Relaxed structures from a DFT study of Pd at the Σ5 (210)[001] symmetric tilt grain boundary in fcc Rh

They can include metastable forms and reference structures, such as a clean host or a free molecule. Learned potentials proposed many of the starting structures, and made any amorphous part.

A periodic cell (PdRh149), relaxed in r2SCAN with the first 25 atoms held:
150
Lattice="9.5015 -4.2492 0 0 8.4984 0 0 0 26.248" pbc="T T T"
Rh 6.651 -1.635 1.146
Rh 0.95 2.614 1.146
Rh 4.751 2.614 1.146
Rh 8.551 2.614 1.146
Rh 2.85 6.863 1.146
Rh 8.551 -3.368 1.787
Rh 2.85 0.881 1.787
Rh 6.651 0.881 1.787
Rh 0.95 5.13 1.787
Rh 4.751 5.13 1.787
Rh 8.551 -3.421 24.378
Rh 2.85 0.828 24.378
Rh 6.651 0.828 24.378
Rh 0.95 5.077 24.378
Rh 4.751 5.077 24.378
Rh 6.651 -1.704 25.025
Rh 0.95 2.545 25.025
Rh 4.751 2.545 25.025
Rh 8.551 2.545 25.025
Rh 2.85 6.794 25.025
Rh 0.95 0.021 26.214
Rh 4.751 0.021 26.214
Rh 8.551 0.021 26.214
Rh 2.85 4.27 26.214
Rh 6.651 4.27 26.214
Rh 4.751 -0.818 2.692
Rh 8.552 -0.818 2.692
Rh 2.85 3.431 2.693
Rh 6.651 3.431 2.692
Rh 0.95 7.681 2.692
Rh 6.651 -2.54 3.577
Rh 0.95 1.708 3.577
Rh 4.75 1.709 3.577
Rh 8.551 1.709 3.576
Rh 2.85 5.958 3.576
Rh 2.85 0.025 4.377
Rh 6.651 0.025 4.377
Rh 0.95 4.274 4.376
Rh 4.75 4.274 4.377
Rh 8.551 4.274 4.377
Rh 4.75 -1.68 5.245
Rh 8.551 -1.68 5.246
Rh 2.849 2.569 5.246
Rh 6.65 2.569 5.246
Rh 0.949 6.818 5.247
Rh 0.95 0.874 6.125
Rh 4.751 0.874 6.123
Rh 8.552 0.874 6.122
Rh 2.85 5.123 6.122
Rh 6.652 5.124 6.123
Rh 2.851 -0.815 6.911
Rh 6.651 -0.814 6.91
Rh 0.95 3.434 6.912
Rh 4.75 3.435 6.91
Rh 8.55 3.434 6.911
Rh 8.553 -2.513 7.793
Rh 2.85 1.736 7.794
Rh 6.649 1.737 7.794
Rh 0.95 5.987 7.791
Rh 4.754 5.986 7.794
Rh 0.95 0.033 8.662
Rh 4.75 0.032 8.658
Rh 8.551 0.034 8.659
Rh 2.851 4.284 8.658
Rh 6.652 4.281 8.658
Rh 6.653 -1.652 9.459
Rh 0.95 2.6 9.466
Rh 4.749 2.597 9.459
Rh 8.551 2.598 9.456
Rh 2.851 6.847 9.456
Rh 8.549 -3.379 10.347
Rh 2.852 0.87 10.348
Rh 6.646 0.871 10.344
Rh 0.95 5.134 10.338
Rh 4.755 5.12 10.344
Rh 8.537 -0.835 11.225
Rh 2.865 3.415 11.225
Rh 4.751 -0.831 11.253
Rh 6.651 3.418 11.252
Rh 0.95 7.662 11.256
Rh 6.649 -2.551 11.9
Rh 0.95 1.682 11.897
Rh 4.752 1.698 11.9
Rh 8.537 1.706 11.901
Rh 2.865 5.955 11.901
Rh 2.856 -0.011 13.088
Rh 6.653 -0.018 13.089
Pd 0.951 4.24 13.083
Rh 4.752 4.231 13.089
Rh 8.548 4.238 13.088
Rh 6.65 -2.601 14.27
Rh 0.95 1.638 14.27
Rh 4.752 1.648 14.27
Rh 8.536 1.658 14.269
Rh 2.865 5.907 14.269
Rh 4.751 -0.872 14.912
Rh 8.538 -0.875 14.939
Rh 2.865 3.374 14.939
Rh 6.653 3.377 14.912
Rh 0.951 7.622 14.908
Rh 8.551 -3.423 15.817
Rh 2.851 0.826 15.817
Rh 6.647 0.826 15.821
Rh 0.95 5.091 15.829
Rh 4.755 5.075 15.821
Rh 6.653 -1.699 16.705
Rh 0.95 2.553 16.699
Rh 4.749 2.55 16.705
Rh 8.551 2.551 16.708
Rh 2.851 6.8 16.708
Rh 0.951 -0.016 17.503
Rh 4.751 -0.017 17.506
Rh 8.552 -0.014 17.507
Rh 2.851 4.235 17.507
Rh 6.652 4.233 17.506
Rh 8.553 -2.563 18.373
Rh 2.849 1.687 18.373
Rh 6.649 1.688 18.372
Rh 0.95 5.938 18.376
Rh 4.753 5.937 18.372
Rh 2.851 -0.867 19.254
Rh 6.651 -0.867 19.254
Rh 0.95 3.382 19.253
Rh 4.75 3.382 19.254
Rh 8.55 3.382 19.254
Rh 0.951 0.82 20.038
Rh 4.751 0.82 20.04
Rh 8.552 0.819 20.041
Rh 2.851 5.069 20.041
Rh 6.652 5.069 20.039
Rh 4.751 -1.733 20.922
Rh 8.552 -1.733 20.922
Rh 2.851 2.516 20.922
Rh 6.651 2.516 20.922
Rh 0.951 6.765 20.921
Rh 2.85 -0.031 21.79
Rh 6.651 -0.031 21.79
Rh 0.95 4.218 21.791
Rh 4.751 4.218 21.79
Rh 8.552 4.218 21.79
Rh 6.652 -2.597 22.586
Rh 0.951 1.651 22.586
Rh 4.751 1.652 22.586
Rh 8.552 1.652 22.586
Rh 2.851 5.901 22.586
Rh 4.751 -0.872 23.475
Rh 8.552 -0.872 23.475
Rh 2.851 3.378 23.475
Rh 6.651 3.377 23.475
Rh 0.951 7.627 23.476

A periodic cell (PdRh149), relaxed in r2SCAN with the first 25 atoms held:
150
Lattice="9.5015 -4.2492 0 0 8.4984 0 0 0 26.248" pbc="T T T"
Rh 6.651 -1.635 1.146
Rh 0.95 2.614 1.146
Rh 4.751 2.614 1.146
Rh 8.551 2.614 1.146
Rh 2.85 6.863 1.146
Rh 8.551 -3.368 1.787
Rh 2.85 0.881 1.787
Rh 6.651 0.881 1.787
Rh 0.95 5.13 1.787
Rh 4.751 5.13 1.787
Rh 8.551 -3.421 24.378
Rh 2.85 0.828 24.378
Rh 6.651 0.828 24.378
Rh 0.95 5.077 24.378
Rh 4.751 5.077 24.378
Rh 6.651 -1.704 25.025
Rh 0.95 2.545 25.025
Rh 4.751 2.545 25.025
Rh 8.551 2.545 25.025
Rh 2.85 6.794 25.025
Rh 0.95 0.021 26.214
Rh 4.751 0.021 26.214
Rh 8.551 0.021 26.214
Rh 2.85 4.27 26.214
Rh 6.651 4.27 26.214
Rh 4.751 -0.816 2.692
Rh 8.551 -0.816 2.693
Rh 2.851 3.433 2.692
Rh 6.651 3.433 2.692
Rh 0.95 7.683 2.692
Rh 6.651 -2.537 3.578
Rh 0.95 1.712 3.578
Rh 4.75 1.712 3.578
Rh 8.551 1.713 3.577
Rh 2.85 5.962 3.578
Rh 2.85 0.03 4.378
Rh 6.65 0.029 4.378
Rh 0.95 4.279 4.378
Rh 4.75 4.279 4.378
Rh 8.551 4.279 4.378
Rh 4.75 -1.674 5.247
Rh 8.551 -1.674 5.247
Rh 2.85 2.575 5.247
Rh 6.65 2.575 5.245
Rh 0.949 6.825 5.245
Rh 0.95 0.881 6.127
Rh 4.75 0.882 6.126
Rh 8.552 0.881 6.125
Rh 2.851 5.131 6.126
Rh 6.652 5.13 6.127
Rh 2.849 -0.807 6.913
Rh 6.65 -0.806 6.912
Rh 0.95 3.443 6.912
Rh 4.751 3.442 6.913
Rh 8.551 3.441 6.913
Rh 8.552 -2.504 7.795
Rh 2.85 1.746 7.795
Rh 6.651 1.746 7.794
Rh 0.951 5.995 7.794
Rh 4.752 5.995 7.795
Rh 0.949 0.043 8.666
Rh 4.749 0.043 8.662
Rh 8.551 0.044 8.662
Rh 2.852 4.292 8.662
Rh 6.652 4.292 8.666
Rh 6.652 -1.641 9.459
Rh 0.949 2.608 9.459
Rh 4.752 2.61 9.461
Rh 8.551 2.612 9.462
Rh 2.849 6.859 9.461
Rh 2.845 0.886 10.349
Rh 6.649 0.884 10.343
Rh 0.951 5.134 10.344
Rh 4.755 5.135 10.349
Rh 8.551 -3.363 10.354
Rh 4.742 -0.82 11.249
Rh 2.859 3.429 11.249
Rh 8.551 -0.817 11.252
Rh 6.652 3.436 11.258
Rh 0.949 7.685 11.257
Rh 6.656 -2.518 11.909
Rh 0.944 1.731 11.909
Rh 4.748 1.711 11.898
Rh 8.551 1.704 11.895
Rh 2.853 5.961 11.898
Rh 6.614 0.026 13.047
Rh 0.989 4.276 13.048
Rh 2.856 -0.02 13.095
Rh 4.747 4.228 13.096
Rh 8.552 4.227 13.098
Rh 6.614 -2.645 14.272
Rh 0.986 1.604 14.272
Rh 4.745 1.641 14.274
Rh 8.551 1.685 14.262
Rh 2.855 5.89 14.274
Pd 8.552 -0.893 14.831
Rh 4.763 -0.881 14.908
Rh 2.839 3.368 14.909
Rh 6.641 3.362 14.913
Rh 0.962 7.611 14.914
Rh 8.551 -3.449 15.812
Rh 2.861 0.811 15.826
Rh 6.653 0.829 15.822
Rh 0.948 5.078 15.821
Rh 4.74 5.061 15.827
Rh 6.648 -1.714 16.702
Rh 0.953 2.536 16.702
Rh 4.753 2.535 16.707
Rh 8.551 2.537 16.711
Rh 2.848 6.784 16.707
Rh 0.951 -0.026 17.504
Rh 4.753 -0.03 17.504
Rh 8.552 -0.023 17.513
Rh 2.849 4.22 17.504
Rh 6.651 4.223 17.504
Rh 8.552 -2.57 18.365
Rh 2.848 1.679 18.373
Rh 6.652 1.679 18.376
Rh 0.949 5.928 18.376
Rh 4.753 5.929 18.373
Rh 2.85 -0.875 19.254
Rh 6.652 -0.876 19.251
Rh 0.95 3.374 19.251
Rh 4.751 3.375 19.254
Rh 8.551 3.376 19.257
Rh 0.95 0.814 20.038
Rh 4.749 0.814 20.035
Rh 8.552 0.814 20.042
Rh 2.853 5.063 20.035
Rh 6.652 5.062 20.038
Rh 4.751 -1.737 20.922
Rh 8.552 -1.739 20.92
Rh 2.851 2.512 20.922
Rh 6.649 2.512 20.923
Rh 0.953 6.761 20.923
Rh 2.85 -0.035 21.791
Rh 6.65 -0.036 21.791
Rh 0.951 4.214 21.791
Rh 4.751 4.215 21.791
Rh 8.551 4.215 21.791
Rh 6.651 -2.6 22.585
Rh 0.951 1.649 22.585
Rh 4.751 1.649 22.585
Rh 8.552 1.647 22.581
Rh 2.851 5.898 22.586
Rh 4.751 -0.873 23.475
Rh 8.552 -0.874 23.475
Rh 2.851 3.376 23.475
Rh 6.652 3.376 23.475
Rh 0.95 7.625 23.475

A periodic cell (PdRh149), relaxed in r2SCAN with the first 25 atoms held:
150
Lattice="9.5015 -4.2492 0 0 8.4984 0 0 0 26.248" pbc="T T T"
Rh 6.651 -1.635 1.146
Rh 0.95 2.614 1.146
Rh 4.751 2.614 1.146
Rh 8.551 2.614 1.146
Rh 2.85 6.863 1.146
Rh 8.551 -3.368 1.787
Rh 2.85 0.881 1.787
Rh 6.651 0.881 1.787
Rh 0.95 5.13 1.787
Rh 4.751 5.13 1.787
Rh 8.551 -3.421 24.378
Rh 2.85 0.828 24.378
Rh 6.651 0.828 24.378
Rh 0.95 5.077 24.378
Rh 4.751 5.077 24.378
Rh 6.651 -1.704 25.025
Rh 0.95 2.545 25.025
Rh 4.751 2.545 25.025
Rh 8.551 2.545 25.025
Rh 2.85 6.794 25.025
Rh 0.95 0.021 26.214
Rh 4.751 0.021 26.214
Rh 8.551 0.021 26.214
Rh 2.85 4.27 26.214
Rh 6.651 4.27 26.214
Rh 4.751 -0.819 2.692
Rh 8.551 -0.819 2.692
Rh 2.851 3.431 2.692
Rh 6.651 3.43 2.692
Rh 0.95 7.68 2.692
Rh 6.65 -2.541 3.578
Rh 0.95 1.708 3.578
Rh 4.75 1.708 3.577
Rh 8.551 1.706 3.581
Rh 2.85 5.957 3.577
Rh 2.85 0.024 4.376
Rh 6.65 0.023 4.375
Rh 0.95 4.272 4.376
Rh 4.75 4.273 4.377
Rh 8.551 4.274 4.377
Rh 4.75 -1.68 5.245
Rh 8.551 -1.682 5.247
Rh 2.85 2.569 5.245
Rh 6.648 2.569 5.244
Rh 0.951 6.818 5.244
Rh 0.95 0.873 6.125
Rh 4.749 0.873 6.128
Rh 8.551 0.874 6.12
Rh 2.852 5.122 6.128
Rh 6.651 5.122 6.125
Rh 2.85 -0.817 6.911
Rh 6.651 -0.818 6.913
Rh 0.949 3.431 6.912
Rh 4.75 3.432 6.911
Rh 8.551 3.434 6.908
Rh 8.552 -2.515 7.802
Rh 2.848 1.735 7.794
Rh 6.653 1.734 7.79
Rh 0.949 5.984 7.79
Rh 4.753 5.984 7.794
Rh 0.949 0.029 8.663
Rh 4.752 0.025 8.661
Rh 8.551 0.033 8.651
Rh 2.849 4.275 8.66
Rh 6.651 4.279 8.662
Rh 6.648 -1.658 9.461
Rh 0.953 2.591 9.461
Rh 4.754 2.589 9.458
Rh 8.551 2.591 9.454
Rh 2.846 6.838 9.458
Rh 2.86 0.863 10.339
Rh 6.652 0.88 10.344
Rh 0.948 5.129 10.344
Rh 4.74 5.112 10.339
Rh 8.55 -3.397 10.356
Rh 4.758 -0.833 11.253
Pd 8.551 -0.841 11.327
Rh 2.842 3.416 11.253
Rh 6.642 3.412 11.254
Rh 0.959 7.661 11.254
Rh 6.61 -2.583 11.899
Rh 0.99 1.666 11.899
Rh 4.748 1.697 11.899
Rh 8.551 1.743 11.91
Rh 2.853 5.946 11.899
Rh 2.852 -0.014 13.082
Rh 6.611 0.007 13.126
Rh 4.751 4.234 13.082
Rh 8.553 4.236 13.082
Rh 0.993 4.255 13.125
Rh 6.656 -2.582 14.267
Rh 8.55 1.641 14.272
Rh 0.944 1.668 14.267
Rh 4.745 1.653 14.273
Rh 2.854 5.903 14.273
Rh 4.742 -0.869 14.916
Rh 8.552 -0.868 14.913
Rh 2.86 3.38 14.916
Rh 6.654 3.384 14.906
Rh 0.948 7.633 14.907
Rh 8.551 -3.417 15.815
Rh 2.845 0.833 15.819
Rh 6.649 0.831 15.821
Rh 0.951 5.081 15.821
Rh 4.755 5.083 15.819
Rh 6.652 -1.697 16.707
Rh 0.949 2.553 16.707
Rh 4.751 2.554 16.704
Rh 8.551 2.554 16.701
Rh 2.849 6.803 16.704
Rh 0.949 -0.014 17.501
Rh 4.749 -0.014 17.504
Rh 8.551 -0.013 17.504
Rh 2.852 4.236 17.504
Rh 6.653 4.235 17.501
Rh 8.551 -2.56 18.372
Rh 2.849 1.689 18.372
Rh 6.651 1.689 18.373
Rh 0.95 5.938 18.373
Rh 4.752 5.939 18.372
Rh 2.849 -0.866 19.252
Rh 6.65 -0.865 19.254
Rh 0.95 3.384 19.254
Rh 4.751 3.383 19.252
Rh 8.551 3.382 19.251
Rh 0.95 0.821 20.037
Rh 4.751 0.821 20.038
Rh 8.552 0.821 20.038
Rh 2.851 5.071 20.037
Rh 6.652 5.07 20.037
Rh 4.751 -1.732 20.921
Rh 8.552 -1.731 20.921
Rh 2.851 2.518 20.921
Rh 6.651 2.518 20.922
Rh 0.95 6.767 20.922
Rh 2.85 -0.03 21.79
Rh 6.651 -0.03 21.79
Rh 0.95 4.219 21.79
Rh 4.75 4.219 21.79
Rh 8.551 4.219 21.789
Rh 6.651 -2.597 22.585
Rh 0.951 1.653 22.585
Rh 4.751 1.653 22.585
Rh 8.552 1.653 22.585
Rh 2.851 5.902 22.585
Rh 4.751 -0.871 23.475
Rh 8.552 -0.871 23.475
Rh 2.851 3.378 23.475
Rh 6.651 3.378 23.475
Rh 0.95 7.628 23.475

A periodic cell (PdRh149), relaxed in r2SCAN with the first 25 atoms held:
150
Lattice="9.5015 -4.2492 0 0 8.4984 0 0 0 26.248" pbc="T T T"
Rh 6.651 -1.635 1.146
Rh 0.95 2.614 1.146
Rh 4.751 2.614 1.146
Rh 8.551 2.614 1.146
Rh 2.85 6.863 1.146
Rh 8.551 -3.368 1.787
Rh 2.85 0.881 1.787
Rh 6.651 0.881 1.787
Rh 0.95 5.13 1.787
Rh 4.751 5.13 1.787
Rh 8.551 -3.421 24.378
Rh 2.85 0.828 24.378
Rh 6.651 0.828 24.378
Rh 0.95 5.077 24.378
Rh 4.751 5.077 24.378
Rh 6.651 -1.704 25.025
Rh 0.95 2.545 25.025
Rh 4.751 2.545 25.025
Rh 8.551 2.545 25.025
Rh 2.85 6.794 25.025
Rh 0.95 0.021 26.214
Rh 4.751 0.021 26.214
Rh 8.551 0.021 26.214
Rh 2.85 4.27 26.214
Rh 6.651 4.27 26.214
Rh 4.751 -0.816 2.692
Rh 8.552 -0.816 2.691
Rh 2.851 3.433 2.691
Rh 6.651 3.433 2.692
Rh 0.95 7.683 2.692
Rh 6.651 -2.536 3.577
Rh 0.95 1.712 3.578
Rh 4.75 1.713 3.577
Rh 8.55 1.712 3.577
Rh 2.851 5.961 3.577
Rh 2.849 0.029 4.377
Rh 6.647 0.03 4.38
Rh 0.95 4.279 4.375
Rh 4.753 4.279 4.38
Rh 8.552 4.278 4.377
Rh 4.749 -1.675 5.245
Rh 8.55 -1.674 5.245
Rh 2.85 2.575 5.245
Rh 6.651 2.574 5.245
Rh 0.949 6.825 5.246
Rh 0.95 0.883 6.133
Rh 4.75 0.881 6.125
Rh 8.55 0.882 6.124
Rh 2.851 5.131 6.125
Rh 6.652 5.13 6.125
Rh 2.851 -0.809 6.912
Rh 6.646 -0.81 6.912
Rh 4.754 3.439 6.912
Rh 8.55 3.44 6.912
Rh 0.95 3.451 6.895
Rh 8.536 -2.512 7.784
Rh 2.866 1.738 7.784
Rh 6.651 1.744 7.797
Rh 0.95 5.989 7.8
Rh 4.752 5.993 7.797
Rh 0.95 0.025 8.66
Rh 4.751 0.042 8.667
Rh 8.533 0.056 8.658
Rh 2.869 4.306 8.658
Rh 6.651 4.291 8.667
Rh 6.659 -1.64 9.462
Pd 0.95 2.611 9.458
Rh 4.742 2.608 9.462
Rh 8.548 2.609 9.462
Rh 2.854 6.858 9.462
Rh 8.54 -3.378 10.365
Rh 2.861 0.871 10.365
Rh 6.65 0.883 10.352
Rh 4.751 5.132 10.352
Rh 0.949 5.154 10.358
Rh 4.75 -0.815 11.257
Rh 8.541 -0.817 11.283
Rh 2.861 3.433 11.282
Rh 6.651 3.434 11.257
Rh 0.95 7.684 11.257
Rh 6.643 -2.531 11.907
Rh 0.95 1.724 11.911
Rh 4.758 1.718 11.907
Rh 8.547 1.715 11.903
Rh 2.854 5.964 11.903
Rh 2.856 -0.024 13.101
Rh 6.656 -0.014 13.093
Rh 0.951 4.244 13.095
Rh 4.748 4.235 13.093
Rh 8.548 4.225 13.101
Rh 6.649 -2.614 14.274
Rh 0.949 1.632 14.272
Rh 4.751 1.635 14.275
Rh 8.551 1.64 14.274
Rh 2.849 5.889 14.274
Rh 4.753 -0.88 14.911
Rh 8.553 -0.88 14.906
Rh 2.85 3.369 14.907
Rh 6.649 3.369 14.911
Rh 0.951 7.617 14.914
Rh 8.55 -3.432 15.819
Rh 2.851 0.817 15.819
Rh 6.651 0.819 15.82
Rh 0.95 5.068 15.82
Rh 4.749 5.068 15.82
Rh 6.651 -1.709 16.704
Rh 0.95 2.539 16.699
Rh 4.75 2.541 16.704
Rh 8.551 2.54 16.705
Rh 2.85 6.79 16.705
Rh 0.95 -0.025 17.504
Rh 4.751 -0.025 17.503
Rh 8.552 -0.026 17.502
Rh 2.85 4.224 17.502
Rh 6.651 4.224 17.503
Rh 8.552 -2.57 18.372
Rh 2.85 1.679 18.372
Rh 6.651 1.679 18.373
Rh 0.95 5.928 18.373
Rh 4.75 5.928 18.373
Rh 2.85 -0.875 19.252
Rh 6.651 -0.875 19.252
Rh 0.95 3.374 19.252
Rh 4.75 3.374 19.252
Rh 8.551 3.375 19.253
Rh 0.95 0.814 20.038
Rh 4.751 0.814 20.038
Rh 8.551 0.813 20.037
Rh 2.851 5.063 20.037
Rh 6.651 5.063 20.037
Rh 4.751 -1.737 20.921
Rh 8.552 -1.737 20.921
Rh 2.851 2.512 20.921
Rh 6.651 2.512 20.921
Rh 0.95 6.761 20.921
Rh 2.85 -0.035 21.79
Rh 6.651 -0.035 21.789
Rh 0.95 4.215 21.79
Rh 4.751 4.214 21.789
Rh 8.551 4.215 21.79
Rh 6.651 -2.6 22.585
Rh 0.95 1.649 22.585
Rh 4.751 1.649 22.585
Rh 8.552 1.649 22.585
Rh 2.851 5.898 22.585
Rh 4.751 -0.873 23.475
Rh 8.552 -0.873 23.475
Rh 2.851 3.376 23.475
Rh 6.651 3.376 23.474
Rh 0.95 7.625 23.474

A periodic cell (PdRh149), relaxed in r2SCAN with the first 25 atoms held:
150
Lattice="9.5015 -4.2492 0 0 8.4984 0 0 0 26.248" pbc="T T T"
Rh 6.651 -1.635 1.146
Rh 0.95 2.614 1.146
Rh 4.751 2.614 1.146
Rh 8.551 2.614 1.146
Rh 2.85 6.863 1.146
Rh 8.551 -3.368 1.787
Rh 2.85 0.881 1.787
Rh 6.651 0.881 1.787
Rh 0.95 5.13 1.787
Rh 4.751 5.13 1.787
Rh 8.551 -3.421 24.378
Rh 2.85 0.828 24.378
Rh 6.651 0.828 24.378
Rh 0.95 5.077 24.378
Rh 4.751 5.077 24.378
Rh 6.651 -1.704 25.025
Rh 0.95 2.545 25.025
Rh 4.751 2.545 25.025
Rh 8.551 2.545 25.025
Rh 2.85 6.794 25.025
Rh 0.95 0.021 26.214
Rh 4.751 0.021 26.214
Rh 8.551 0.021 26.214
Rh 2.85 4.27 26.214
Rh 6.651 4.27 26.214
Rh 4.751 -0.819 2.693
Rh 8.551 -0.819 2.693
Rh 2.851 3.43 2.693
Rh 6.651 3.43 2.693
Rh 0.95 7.68 2.693
Rh 6.651 -2.542 3.578
Rh 0.95 1.708 3.577
Rh 4.75 1.707 3.577
Rh 8.551 1.707 3.577
Rh 2.85 5.957 3.577
Rh 2.85 0.023 4.378
Rh 6.65 0.023 4.378
Rh 0.95 4.272 4.377
Rh 4.75 4.272 4.378
Rh 8.551 4.272 4.378
Rh 4.75 -1.682 5.246
Rh 8.551 -1.682 5.246
Rh 2.85 2.567 5.246
Rh 6.65 2.567 5.246
Rh 0.949 6.816 5.246
Rh 0.95 0.871 6.125
Rh 4.751 0.871 6.125
Rh 8.551 0.871 6.125
Rh 2.85 5.12 6.125
Rh 6.651 5.12 6.125
Rh 2.85 -0.819 6.912
Rh 6.651 -0.819 6.913
Rh 0.95 3.43 6.912
Rh 4.75 3.43 6.913
Rh 8.551 3.43 6.912
Rh 8.552 -2.517 7.794
Rh 2.85 1.732 7.794
Rh 6.652 1.732 7.794
Rh 0.95 5.981 7.793
Rh 4.751 5.981 7.794
Rh 0.95 0.028 8.662
Rh 4.751 0.028 8.662
Rh 8.552 0.027 8.663
Rh 2.85 4.276 8.663
Rh 6.651 4.277 8.662
Rh 6.651 -1.657 9.46
Rh 0.95 2.591 9.464
Rh 4.75 2.593 9.46
Rh 8.551 2.592 9.459
Rh 2.85 6.841 9.459
Rh 8.55 -3.384 10.346
Rh 2.851 0.865 10.346
Rh 6.651 0.867 10.346
Rh 0.95 5.116 10.346
Rh 4.749 5.116 10.345
Rh 4.752 -0.835 11.254
Rh 8.552 -0.835 11.257
Rh 2.849 3.414 11.257
Rh 6.649 3.414 11.253
Rh 0.95 7.662 11.251
Rh 6.649 -2.558 11.895
Rh 0.95 1.687 11.896
Rh 4.752 1.691 11.895
Rh 8.552 1.694 11.896
Rh 2.85 5.943 11.896
Rh 2.856 -0.022 13.078
Rh 6.656 -0.015 13.085
Rh 0.951 4.243 13.081
Rh 4.748 4.234 13.085
Rh 8.547 4.228 13.077
Rh 6.644 -2.587 14.264
Rh 0.949 1.669 14.258
Rh 4.756 1.662 14.264
Rh 8.546 1.661 14.267
Rh 2.853 5.91 14.267
Rh 4.751 -0.861 14.907
Rh 8.542 -0.861 14.882
Rh 2.861 3.388 14.883
Rh 6.651 3.388 14.907
Rh 0.95 7.64 14.908
Rh 8.54 -3.427 15.802
Rh 2.861 0.822 15.802
Rh 6.65 0.835 15.814
Rh 0.949 5.107 15.808
Rh 4.751 5.084 15.814
Rh 6.659 -1.692 16.702
Pd 0.95 2.561 16.707
Rh 4.742 2.557 16.702
Rh 8.548 2.557 16.702
Rh 2.853 6.806 16.702
Rh 0.95 -0.028 17.506
Rh 4.751 -0.011 17.499
Rh 8.532 0.004 17.507
Rh 6.651 4.238 17.499
Rh 2.869 4.253 17.507
Rh 8.536 -2.565 18.383
Rh 2.865 1.685 18.383
Rh 6.65 1.691 18.37
Rh 0.95 5.935 18.367
Rh 4.751 5.94 18.37
Rh 2.851 -0.865 19.253
Rh 6.647 -0.865 19.252
Rh 0.95 3.396 19.27
Rh 4.754 3.384 19.252
Rh 8.55 3.385 19.253
Rh 0.951 0.826 20.031
Rh 4.75 0.823 20.038
Rh 8.55 0.825 20.039
Rh 2.852 5.074 20.039
Rh 6.652 5.073 20.038
Rh 4.75 -1.73 20.923
Rh 8.551 -1.729 20.922
Rh 2.852 2.52 20.922
Rh 6.652 2.519 20.923
Rh 0.95 6.77 20.921
Rh 2.849 -0.029 21.79
Rh 6.648 -0.028 21.788
Rh 0.95 4.221 21.792
Rh 4.753 4.221 21.787
Rh 8.552 4.22 21.79
Rh 6.651 -2.595 22.586
Rh 0.95 1.653 22.584
Rh 4.751 1.655 22.586
Rh 8.55 1.654 22.586
Rh 2.852 5.903 22.586
Rh 4.751 -0.87 23.476
Rh 8.552 -0.87 23.476
Rh 2.851 3.379 23.476
Rh 6.651 3.379 23.475
Rh 0.95 7.629 23.475
